[PBEsol] CaZrPb2O6 in F-43m: strong-absorption edge at α = 10 × 10⁴ cm⁻¹ = 3.474 eV, spectral reflectance at 589 nm = 20.28 %, index of refraction n for 589 nm light = 2.639, k at 589 nm = 0.000, index of refraction n for 193 nm light = 2.111, k at 193 nm = 1.667
[r²SCAN] BaGe3Te4 in Pm: strong-absorption edge at α = 10 × 10⁴ cm⁻¹ = 1.416 eV, spectral reflectance at 589 nm = 42.02 %, index of refraction n for 589 nm light = 4.030, k at 589 nm = 1.582, index of refraction n for 193 nm light = 1.113, k at 193 nm = 1.918
[PBEsol] CoCu2I4 in Fmm2, (001) biaxial strain, ε = +0.75%: strong-absorption edge at α = 10 × 10⁴ cm⁻¹ = 0.802 eV, spectral reflectance at 589 nm = 13.74 %, index of refraction n for 589 nm light = 1.988, k at 589 nm = 0.538, index of refraction n for 193 nm light = 2.481, k at 193 nm = 1.389
[PBEsol] ordered CuIn0.25Ga0.25Al0.5S2 in Amm2: strong-absorption edge at α = 10 × 10⁴ cm⁻¹ = 2.269 eV, spectral reflectance at 589 nm = 26.44 %, index of refraction n for 589 nm light = 3.052, k at 589 nm = 0.421, index of refraction n for 193 nm light = 2.399, k at 193 nm = 1.858
[WC] ZnHF in Pmn2_1: strong-absorption edge at α = 10 × 10⁴ cm⁻¹ = 3.075 eV, spectral reflectance at 589 nm = 16.46 %, index of refraction n for 589 nm light = 2.366, k at 589 nm = 0.000, index of refraction n for 193 nm light = 1.751, k at 193 nm = 0.869
[DD-RSH-CAM] CsRbLa2O4 in P-6m2, -3% uniaxial strain along [1-100]: strong-absorption edge at α = 10 × 10⁴ cm⁻¹ = 6.653 eV, spectral reflectance at 589 nm = 8.730 %, index of refraction n for 589 nm light = 1.839, k at 589 nm = 0.000, index of refraction n for 193 nm light = 2.264, k at 193 nm = 0.100
[r²SCAN] HfSi3C4 in Amm2, ordered, space group Amm2: strong-absorption edge at α = 10 × 10⁴ cm⁻¹ = 2.995 eV, spectral reflectance at 589 nm = 28.66 %, index of refraction n for 589 nm light = 3.304, k at 589 nm = 0.026, index of refraction n for 193 nm light = 2.774, k at 193 nm = 2.020
[v2-sregTM] WZ gallium arsenide: strong-absorption edge at α = 10 × 10⁴ cm⁻¹ = 2.256 eV, spectral reflectance at 589 nm = 37.26 %, index of refraction n for 589 nm light = 4.109, k at 589 nm = 0.306, index of refraction n for 193 nm light = 1.070, k at 193 nm = 2.648; vs measured: GaAs (zincblende, F-43m): refractive index = 3.3 (300 K)
[TASK] ordered Ge1.5Si1.5C in Pmm2, uniaxially strained by -3.6% along [001]: strong-absorption edge at α = 10 × 10⁴ cm⁻¹ = 2.521 eV, spectral reflectance at 589 nm = 31.47 %, index of refraction n for 589 nm light = 3.534, k at 589 nm = 0.262, index of refraction n for 193 nm light = 2.236, k at 193 nm = 3.452
[HSE06] NiBaS2O8 in R-3: strong-absorption edge at α = 10 × 10⁴ cm⁻¹ = 6.915 eV, spectral reflectance at 589 nm = 6.003 %, index of refraction n for 589 nm light = 1.649, k at 589 nm = 0.000, index of refraction n for 193 nm light = 1.793, k at 193 nm = 0.003
[OFR2] SnTe (tin telluride) in P6_3/mmc, initially wurtzite: strong-absorption edge at α = 10 × 10⁴ cm⁻¹ = 0.856 eV, spectral reflectance at 589 nm = 48.78 %, index of refraction n for 589 nm light = 3.490, k at 589 nm = 2.663, index of refraction n for 193 nm light = 1.333, k at 193 nm = 1.554; vs measured: SnTe (Fm-3m): refractive index = 6.5 (at 1000 nm, 298 K)
[r²SCAN] ScInC3N6 in Cm, on the lattice of YScC3N6: strong-absorption edge at α = 10 × 10⁴ cm⁻¹ = 3.116 eV, spectral reflectance at 589 nm = 18.78 %, index of refraction n for 589 nm light = 2.530, k at 589 nm = 0.006, index of refraction n for 193 nm light = 1.994, k at 193 nm = 1.067